Calculated properties

rhombohedral In₅Al₃As₄Sb₄ [R3m, no. 160] by PET-OMAD-S (machine-learned potential) -> formation enthalpy -0.15 eV per atom
trigonal PbZn₅Se₂Te₄ [P3m1, no. 156] by HSE06 -> formation enthalpy -0.58 eV per atom
trigonal WTi₂Se₆ [P-31m, no. 162] by SCAN -> formation enthalpy -0.76 eV per atom
TiNb2Mo4 [R3m] by r2SCAN -> formation enthalpy 0.28 eV per atom
monoclinic Si₃CS₈ [C2, no. 5] by r2SCAN -> formation enthalpy -0.36 eV per atom
SnW3S7Te [P3m1] by LDA (remark: doubtful: it includes the strain energy of another functional's geometry) -> formation enthalpy -0.60 eV per atom
Mn3PdNi4 [Pmm2] by PET-OMat-S (machine-learned potential) (remark: not the ground state) -> formation enthalpy 0.00 eV per atom
rhombohedral zinc hexafluorotitanate [R-3, no. 148] by rSCAN (remark: doubtful: it includes the strain energy of another functional's geometry) -> formation enthalpy -3.28 eV per atom
hexagonal Nb₁₂AlSi₅C₆ [P-62m, no. 189] by PBEsol -> formation enthalpy -0.64 eV per atom
Fe4Co3Pd [I4/mmm] by r2SCAN (remark: doubtful: it includes the strain energy of another functional's geometry) -> formation enthalpy -0.10 eV per atom
trigonal TiPt₂Se₅Te [P3m1, no. 156] by r2SCAN+rVV10 -> formation enthalpy -0.65 eV per atom
trigonal FeAg₃C₆N₆ [P-31m, no. 162] by r2SCAN (remark: doubtful: it includes the strain energy of another functional's geometry) -> formation enthalpy 0.41 eV per atom
CaMg6Pr [P-6m2] by MACE-MPA-0 (machine-learned potential) -> formation enthalpy -0.07 eV per atom
SrO6Br2 [C2/c] by TPSS (remark: doubtful: it includes the strain energy of another functional's geometry) -> formation enthalpy -0.65 eV per atom
orthorhombic SrCaAsN [Cmcm, no. 63] by optB88-vdW (remark: doubtful: it includes the strain energy of another functional's geometry) -> formation enthalpy -0.95 eV per atom
tetragonal RuNi₃Al₄ [P4/mmm, no. 123] by HSE06 -> formation enthalpy -0.78 eV per atom
orthorhombic Cs₃RbOCl₂ [Immm, no. 71] by AM05 -> formation enthalpy -1.76 eV per atom
trigonal HfPbSi₂O₈ [P3, no. 143] by r2SCAN -> formation enthalpy -2.52 eV per atom
triclinic C₈H₆F₄ [P-1, no. 2] by HSE06+D3(BJ) (remark: doubtful: it includes the strain energy of another functional's geometry) -> formation enthalpy -0.52 eV per atom
cubic MoCr₄Ga [F-43m, no. 216] by PET-OMat-S (machine-learned potential) -> formation enthalpy 0.05 eV per atom
Cd2BO3F [R-3c] by PBEsol -> formation enthalpy -1.76 eV per atom
Hf4CuAl [P4/mmm] by optB88-vdW (remark: doubtful: it includes the strain energy of another functional's geometry) -> formation enthalpy -0.19 eV per atom
rhombohedral Sn₃Si₁₃ [R3m, no. 160] by r2SCAN -> formation enthalpy 0.12 eV per atom
SrNS4 [P-1] by WC -> formation enthalpy -0.62 eV per atom
hexagonal Co₂Au₂GaSb [P-6m2, no. 187] by MACE-MPA-0 (machine-learned potential) -> formation enthalpy 0.11 eV per atom
orthorhombic RuPtCuAl₃ [Cmmm, no. 65] by PET-OMat-S (machine-learned potential) -> formation enthalpy -0.65 eV per atom
hexagonal SRO [P6₃mc, no. 186] by MACE-MPA-0 (machine-learned potential) -> formation enthalpy -1.87 eV per atom
MoP2 [Pa-3] by SevenNet-l3i5 (machine-learned potential) -> formation enthalpy -0.20 eV per atom
tetragonal UNi₅Al₂ [I4/mmm, no. 139] by r2SCAN-L (remark: doubtful: it includes the strain energy of another functional's geometry) -> formation enthalpy -0.40 eV per atom
tetragonal Ni₉AuSi₂ [P4/mmm, no. 123] by PBEsol -> formation enthalpy -0.30 eV per atom
trigonal Nb₂Au₄Cd₃ [P-3m1, no. 164] by PET-MAD-S 1.6 (machine-learned potential) -> formation enthalpy 0.00 eV per atom
CsSnPBr6 [P312] by TM -> formation enthalpy -0.90 eV per atom